Computed values

| crystal | symmetry | case | functional | result | expt. |
|---|---|---|---|---|---|
| tetragonal Ca3Al2O6 | I4/mmm | 6 GPa | HSE06 | a-axis lattice constant 3.612 Å; lattice constant c 18.64 Å; D_calc 3.691 g/cm³; mean nearest-neighbour (NN) spacing 1.936 Å | Ca3Al2O6 (Pa-3) at ambient pressure: density = 3.03 g/cm³ |
| tetragonal ordered ZrIn0.5Al0.5 | P4/mmm | - | r2SCAN | a-axis lattice constant 3.073 Å; lattice constant c 8.706 Å; D_calc 6.548 g/cm³; mean nearest-neighbour (NN) spacing 2.991 Å; minimum first-shell distance around Zr 2.964 Å; maximum distance from Zr to its first-shell neighbors 3.191 Å | - |
| triclinic CoSnCl5F | P1 | 2 GPa | HSE06 | a-axis lattice constant 5.910 Å; cell parameter along the b axis 5.936 Å; lattice constant c 6.326 Å; D_calc 3.730 g/cm³; mean nearest-neighbour (NN) spacing 2.286 Å; minimum first-shell distance around Co 2.089 Å | - |
| Hf2V3Pt | R-3m | - | r2SCAN | a-axis lattice constant 5.080 Å; lattice constant c 13.09 Å; D_calc 12.00 g/cm³; mean nearest-neighbour (NN) spacing 2.703 Å; minimum first-shell distance around Hf 2.983 Å; maximum distance from Hf to its first-shell neighbors 3.278 Å | - |
| rhombohedral NaZr2BiTe2 | R-3m | 3 GPa | r2SCAN | a-axis lattice constant 4.145 Å; lattice constant c 32.20 Å; D_calc 6.965 g/cm³; mean nearest-neighbour (NN) spacing 2.956 Å; minimum first-shell distance around Na 3.108 Å; maximum distance from Na to its first-shell neighbors 3.108 Å | - |
| rhombohedral ordered Sn0.2Ge0.8S0.2Se0.8 | R3m | - | PBEsol | a-axis lattice constant 3.941 Å; lattice constant c 49.63 Å; D_calc 5.650 g/cm³; mean nearest-neighbour (NN) spacing 2.688 Å | - |
| hexagonal WC | - | ε_[0001] = +0.8%, uniaxial | r2SCAN | a-axis lattice constant 2.908 Å; lattice constant c 2.859 Å; D_calc 15.53 g/cm³; mean nearest-neighbour (NN) spacing 2.205 Å; minimum first-shell distance around W 2.205 Å; maximum distance from W to its first-shell neighbors 2.205 Å | unstrained WC (P-6m2): density = 15.6 g/cm³ (298 K); unstrained WC (α, hexagonal, P-6m2): a = 2.906, c = 2.839 Å |
| Sn4Ge3Si3 | R3m | - | r2SCAN | a-axis lattice constant 4.213 Å; lattice constant c 52.01 Å; D_calc 4.842 g/cm³; mean nearest-neighbour (NN) spacing 2.536 Å; average bond length from Si to its 4 closest atoms 2.520 Å | - |
| rhombohedral VSe2 | R3m | 3 GPa | r2SCAN+D3(BJ) | a-axis lattice constant 3.295 Å; lattice constant c 18.20 Å; D_calc 6.082 g/cm³; mean nearest-neighbour (NN) spacing 2.469 Å; minimum first-shell distance around V 2.467 Å; maximum distance from V to its first-shell neighbors 2.473 Å | - |
| tetragonal Cr4Ru | I4/m | biaxial ε_∥ = -1%, (001) plane | r2SCAN | a-axis lattice constant 6.373 Å; lattice constant c 2.877 Å; D_calc 8.782 g/cm³; mean nearest-neighbour (NN) spacing 2.455 Å; minimum first-shell distance around Cr 2.433 Å; maximum distance from Cr to its first-shell neighbors 2.961 Å | - |
| MgCd5S4Te2 | Cm | - | HSE06 | a-axis lattice constant 15.90 Å; cell parameter along the b axis 4.305 Å; lattice constant c 10.21 Å; D_calc 4.780 g/cm³; mean nearest-neighbour (NN) spacing 2.587 Å; cell angle beta (conventional cell) 105.3 deg | - |
| trigonal CsYHgBr6 | P312 | 1 GPa | r2SCAN | a-axis lattice constant 7.328 Å; lattice constant c 7.306 Å; D_calc 4.407 g/cm³; mean nearest-neighbour (NN) spacing 2.876 Å; minimum first-shell distance around Y 2.795 Å; maximum distance from Y to its first-shell neighbors 2.795 Å | - |
| cubic MgAuIn | F-43m | - | r2SCAN | a-axis lattice constant 6.454 Å; D_calc 8.306 g/cm³; mean nearest-neighbour (NN) spacing 2.794 Å | - |
| CsLiZnS2 | I-4m2 | - | HSE06 | a-axis lattice constant 4.060 Å; lattice constant c 14.19 Å; D_calc 3.823 g/cm³; mean nearest-neighbour (NN) spacing 2.656 Å; average bond length from Zn to its 4 closest atoms 2.408 Å | - |
| TaSn | I4/mmm | - | r2SCAN | a-axis lattice constant 3.447 Å; lattice constant c 15.09 Å; D_calc 11.10 g/cm³; mean nearest-neighbour (NN) spacing 2.863 Å; average bond length from Ta to its 13 closest atoms 3.063 Å | - |
| W2TiMoSe8 | Pmm2 | - | r2SCAN+rVV10 | a-axis lattice constant 3.331 Å; cell parameter along the b axis 12.97 Å; lattice constant c 5.818 Å; D_calc 7.550 g/cm³; mean nearest-neighbour (NN) spacing 2.530 Å; minimum first-shell distance around Ti 2.520 Å | - |
| monoclinic RbPBr6 | C2/m | biaxial ε_∥ = -1.5%, (001) plane | HSE06 | a-axis lattice constant 11.01 Å; cell parameter along the b axis 7.910 Å; lattice constant c 8.413 Å; D_calc 3.383 g/cm³; mean nearest-neighbour (NN) spacing 2.505 Å; minimum first-shell distance around Br 2.321 Å | - |
| trigonal KSrRhF6 | P312 | biaxial ε_∥ = +0.5%, (11-20) plane | r2SCAN | a-axis lattice constant 5.856 Å; lattice constant c 5.070 Å; D_calc 3.810 g/cm³; mean nearest-neighbour (NN) spacing 2.105 Å; minimum first-shell distance around K 2.508 Å; maximum distance from K to its first-shell neighbors 2.512 Å | - |
| cubic ordered VW0.5Mo0.5 | Fm-3m | 1.5 GPa | r2SCAN | a-axis lattice constant 6.110 Å; D_calc 11.11 g/cm³; mean nearest-neighbour (NN) spacing 2.646 Å; minimum first-shell distance around W 2.646 Å; maximum distance from W to its first-shell neighbors 2.646 Å; volumetric strain -0.597 % | - |
| monoclinic ordered CdBr1.5Cl1.5 | C2 | 0.5 GPa | PBEsol | a-axis lattice constant 11.14 Å; lattice constant c 7.593 Å; D_calc 3.963 g/cm³; mean nearest-neighbour (NN) spacing 2.470 Å; minimum first-shell distance around Cl 2.396 Å; maximum distance from Cl to its first-shell neighbors 2.500 Å | - |
| tetragonal SrPbP | P4/nmm | - | r2SCAN | a-axis lattice constant 4.437 Å; lattice constant c 9.193 Å; D_calc 5.978 g/cm³; mean nearest-neighbour (NN) spacing 2.716 Å; minimum first-shell distance around Pb 2.549 Å; maximum distance from Pb to its first-shell neighbors 2.549 Å | - |
| wurtzite CdSe | - | ε_[11-20] = -1.5%, uniaxial | r2SCAN | a-axis lattice constant 4.351 Å; lattice constant c 7.109 Å; D_calc 5.517 g/cm³; mean nearest-neighbour (NN) spacing 2.652 Å; minimum first-shell distance around Cd 2.652 Å; maximum distance from Cd to its first-shell neighbors 2.660 Å | unstrained CdSe (hexagonal, P63mc): density = 5.655 g/cm³ (single crystal, 298 K); unstrained CdSe (wurtzite, P63mc): a = 4.3, c = 7.002 Å |
| rhombohedral ordered BiSbS1.5Te1.5 | R-3m | - | r2SCAN+D3(BJ) | a-axis lattice constant 4.146 Å; lattice constant c 58.86 Å; D_calc 6.484 g/cm³; mean nearest-neighbour (NN) spacing 2.900 Å; minimum first-shell distance around Te 2.963 Å; maximum distance from Te to its first-shell neighbors 3.144 Å | - |
| orthorhombic ordered Cs0.25Rb0.75Sr0.5Ca0.5As | Fmm2 | 1 GPa | r2SCAN | a-axis lattice constant 10.46 Å; cell parameter along the b axis 10.46 Å; lattice constant c 15.90 Å; D_calc 3.604 g/cm³; mean nearest-neighbour (NN) spacing 3.157 Å; minimum first-shell distance around Rb 3.431 Å | - |